BiSn4Te5 (space group R-3m, no. 166), neutral Bi antisite on the Te site (Bi_Te) (site 1 of 3), 30-atom supercell by r2SCAN -> mean outward NN displacement Δr around the defect -0.058 Å, maximum atomic displacement in the host lattice 0.059 Å
AuCo2Zr3 (space group P4/mmm, no. 123), neutral missing Zr atom (v_Zr) (13-fold site), 24-atom supercell by PBEsol -> mean outward NN displacement Δr around the defect -0.029 Å, maximum atomic displacement in the host lattice 0.412 Å
In3Ga3Al2P8 (space group P-4), neutral P-on-Ga antisite (site 2 of 2), 32-atom cell by r2SCAN -> mean outward NN displacement Δr around the defect 0.010 Å, maximum atomic displacement in the host lattice 0.044 Å
ordered Sr0.5Ca0.5S0.5Se0.5 (space group R3m, no. 160), neutral missing S atom (v_S), 28-atom supercell by HSE06 -> mean outward NN displacement Δr around the defect 0.012 Å, maximum atomic displacement in the host lattice 0.028 Å
CdZn2S3 (space group R3m), neutral Zn vacancy (site 1 of 2), 24-atom cell by r2SCAN -> mean outward NN displacement Δr around the defect -0.016 Å, maximum atomic displacement in the host lattice 0.216 Å
Br3CuRb2 (space group Pnma, no. 62), neutral missing Br atom (v_Br) (site 2 of 3), 48-atom supercell by r2SCAN (remark: doubtful: the cell, or its vacuum, may be too small for this result) -> mean outward NN displacement Δr around the defect 1.138 Å, maximum atomic displacement in the host lattice 1.139 Å
AgIrMoW (space group Pmm2, no. 25), neutral missing Ag atom (v_Ag) (next to 4 Ag, 2 Mo and 6 W), 32-atom supercell by r2SCAN -> mean outward NN displacement Δr around the defect -0.046 Å, maximum atomic displacement in the host lattice 0.092 Å
ScSnF5 (space group C2/c), neutral Sn vacancy, 28-atom cell by PBEsol -> mean outward NN displacement Δr around the defect 0.255 Å, maximum atomic displacement in the host lattice 1.124 Å
Bi2S2Sb4Te7 (space group P3m1, no. 156), neutral Sb antisite on the S site (Sb_S) (6-fold site), 45-atom supercell by r2SCAN+D3(BJ) -> mean outward NN displacement Δr around the defect 0.072 Å, maximum atomic displacement in the host lattice 0.150 Å
AlZn3 (space group P4/mmm, no. 123), neutral missing Al atom (v_Al), 32-atom supercell by r2SCAN -> mean outward NN displacement Δr around the defect -0.058 Å, maximum atomic displacement in the host lattice 0.101 Å
Al3Hf2NiRh2Ti (space group Amm2, no. 38), neutral missing Al atom (v_Al) (4-fold site), 27-atom supercell by r2SCAN -> mean outward NN displacement Δr around the defect -0.061 Å, maximum atomic displacement in the host lattice 0.130 Å
AsCNTi3 (space group P-3m1, no. 164), neutral missing C atom (v_C), 48-atom supercell by r2SCAN -> mean outward NN displacement Δr around the defect 0.077 Å, maximum atomic displacement in the host lattice 0.086 Å
ordered In0.5Al0.5N (space group P3m1, no. 156), neutral missing N atom (v_N) (next to 3 Al and 1 In), 36-atom supercell by r2SCAN -> mean outward NN displacement Δr around the defect 0.095 Å, maximum atomic displacement in the host lattice 0.337 Å
ZrNiAuAl (space group P-6m2), neutral Au-on-Al antisite, 32-atom cell by r2SCAN -> mean outward NN displacement Δr around the defect 0.093 Å, maximum atomic displacement in the host lattice 0.095 Å
ordered In0.75Ga0.25Se0.5S0.5 (space group Cm, no. 8), neutral missing In atom (v_In) (next to 1 Ga, 1 S and 2 Se), 24-atom supercell by r2SCAN+D3(BJ) -> mean outward NN displacement Δr around the defect 0.224 Å, maximum atomic displacement in the host lattice 0.727 Å
AgCu8In3 (space group P3m1, no. 156), neutral missing Cu atom (v_Cu) (site 4 of 4), 36-atom supercell by r2SCAN -> mean outward NN displacement Δr around the defect -0.032 Å, maximum atomic displacement in the host lattice 0.108 Å